DFT results

Crystal, Symmetry, Case, Functional, Remark, Result
hexagonal ordered MoS0.5Te1.5, P-6m2, "Nb_{Mo} defect (site 1 of 3), 1 of 12 replaced", BEEF-vdW, doubtful, net spin magnetisation per cell 0.001 μ_B; largest local spin magnetic moment μ_spin 0.000 μ_B
monoclinic In5S7, C2/m, "Va_{S}[0] defect (site 1 of 4), calculated in a cell of 36 atoms", r²SCAN, -, electronic density of states near the Fermi level (within about 0.4 eV) 0.154 states/eV per atom
Ga5Sb3Se3, Pmm2, -, PET-OMat-S (machine-learned potential), -, "shear modulus (VRH average) 19.14 GPa; Young's modulus E in the Hill approximation 47.63 GPa; frequency of the highest optical mode at Γ in the computed cell 257.4 cm-1; Poisson's ratio (Hill) 0.244; longitudinal wave velocity of the polycrystalline aggregate 3.407 km s⁻¹; speed of sound (shear waves, polycrystal) 1.982 km s⁻¹"
monoclinic Sn2Si4C5Ge, P2, "Va_{C}[0] defect (site 2 of 3), calculated in a cell of 48 atoms", GGA-PBEsol, -, calculated energy separation between the highest filled and lowest empty states 0.000 eV
wolframite-type indium orthovanadate, -, "C_{O} defect (4-fold site), 1 of 32 replaced", mBEEF, doubtful: it includes the strain energy of another functional's geometry, ΔE_sub 5.83 eV
tetragonal Co2RuTa, I4/mmm, "(100)-oriented surface, 9.2 Å thin film", HSE, -, calculated bandgap energy 0.00 eV
tetragonal CoRhCaP2, I-4m2, "Co_{Rh}[0] defect, calculated in a cell of 25 atoms", WC, -, electronic density of states near the Fermi level (within about 0.4 eV) 0.605 states/eV per atom; near-EF spin polarization 4.28 %; net spin magnetisation per cell 4.941 μ_B; largest local spin magnetic moment μ_spin 0.713 μ_B
hexagonal Zn2Ir3La, P6/mmm, "Zn_{i}[0] defect, supercell size: 36 atoms, reference: pure elements", vdW-DF-C09, doubtful: it includes the strain energy of another functional's geometry, E_f -0.33 eV